We ran r²SCAN on AlMnZr [Imma] (remark: metallic, and in good metals electrons carry most of the heat) and found that its bulk over shear modulus is 1.06, its longitudinal sound speed is 6.07 km/s, its transverse sound speed is 3.92 km/s, its mean sound speed is 4.30 km/s, its Debye temperature is 495 K and its minimum lattice thermal conductivity is 1.2 W/(m K).

When chalcanthite (CuSO4·5H2O) is calculated with r²SCAN+U+rVV10, the calculated band gap is 2.71 eV.

We ran r²SCAN on Pt2PdCa2 [Immm] and found that its bulk modulus is 98 GPa.

When C6H6N2O2S [P2_1/c] is calculated with r²SCAN+rVV10, the electrons per atom (filled shells, C 2p) is 2.5, the band centre from the valence band top (filled shells, C 2p) is -5.39 eV, the electrons per atom (filled shells, H 1s) is 0.6, the band centre from the valence band top (filled shells, H 1s) is -6.08 eV, the electrons per atom (filled shells, O 2p) is 4.6 and the band centre from the valence band top (filled shells, O 2p) is -3.80 eV.

When NiZrSc [Cm] is calculated with r²SCAN, the electrons per atom (filled shells, Sc 3d) is 1.8, the band centre from the Fermi level (filled shells, Sc 3d) is -1.62 eV, the electrons per atom (filled shells, Zr 4d) is 3.2, the band centre from the Fermi level (filled shells, Zr 4d) is -1.76 eV, the electrons per atom (filled shells, Ni 3d) is 8.8 and the band centre from the Fermi level (filled shells, Ni 3d) is -2.41 eV.

When Co2ZnPbF8 [P2/m] is calculated with r²SCAN+U, the sizes of spin moments (with spin-orbit coupling, Co) is 2.63 μB.

We ran r²SCAN on Ni2MnTa [P4/mmm] and found that its formation energy is -0.19 eV per atom.

When InPd6Mg [I4mm] is calculated with r²SCAN, the resistivity times mean free path along worst axis is 22.2 ×10⁻¹⁶ Ω m².

When Al9Cu4Y11 [Cmmm] is calculated with r²SCAN, the volume is 22.0 Å³ per atom.

We ran r²SCAN on Fe4WSc [F-43m] and found that its shear modulus is 90.7 GPa, its Young's modulus is 229 GPa, its Poisson ratio is 0.27, its density is 9.25 g/cm³, its hydrostatic bulk modulus is 163 GPa and its universal anisotropy index is 0.08.

We ran r²SCAN+rVV10 on C7H4AgNO2S2 [P2_1/c] and found that its volume is 11.8 Å³ per atom.

When CrGePO [P4/nmm] is calculated with r²SCAN, the quadrupole coupling size (O) is 3.52 MHz and the highest NQR line (O) is 1.05 MHz.

We ran r²SCAN on Ni7AlSi2 [I4/mmm] and found that its absorption of a small sphere in water (400 to 700 nm) is 21 μm²/μm³ and its absorption of a small sphere in water (700 to 1350 nm) is 3.8 μm²/μm³.

When ZnCaGe [P6_3/mmc] is calculated with r²SCAN, the mean Bader basin volume (Ca) is 14.4 Å³, the mean Bader basin volume (Zn) is 19.6 Å³ and the mean Bader basin volume (Ge) is 30.8 Å³.

We ran r²SCAN+rVV10 on C8H8O4F2 [P-1] and found that its electrons per atom (filled shells, F 2p) is 5.2 and its band centre from the valence band top (filled shells, F 2p) is -6.04 eV.

When Ga2RhNb [P4/mmm] is calculated with r²SCAN, the interband ε2 (3 eV) is 16 and the interband ε2 (5 eV) is 8.7.

We ran r²SCAN on Au6MnHf [C2/m] and found that its site moments (Mn) is 4.37 μB.

When IrSb3S6 [P21/m] is calculated with r²SCAN+rVV10, the distance to the next valence band is 0.27 eV.

We ran r²SCAN on Rh6Ni8Ta [P-1] and found that its states at Fermi level with spin-orbit coupling is 0.95 per eV per atom and its cohesive energy with spin-orbit coupling is 5.12 eV/atom.

When ZrPd3In2 [P-3m1] is calculated with r²SCAN, the colour CIELAB (L*) is 73, the colour CIELAB (a*) is 5, the colour CIELAB (b*) is 4 and the colour CIELAB (C*) is 6.

When GaInAu3Sb [P2_1/m] is calculated with r²SCAN, the formation energy is -0.13 eV per atom.

We ran r²SCAN on CoY4B14 [P4/mnc] (remark: metallic, and in good metals electrons carry most of the heat) and found that its bulk over shear modulus is 1.17, its longitudinal sound speed is 9.21 km/s, its transverse sound speed is 5.82 km/s, its mean sound speed is 6.41 km/s, its Debye temperature is 877 K and its minimum lattice thermal conductivity is 2.5 W/(m K).

We ran r²SCAN+rVV10 on HfAg3S4 [P-43m] and found that its nearest neighbours (Hf–S) is 2.40 Å and its nearest neighbours (Ag–S) is 2.55 Å.

When CoAg6F12 [P-1] is calculated with r²SCAN+U, the site moments (Co) is 3.07 μB.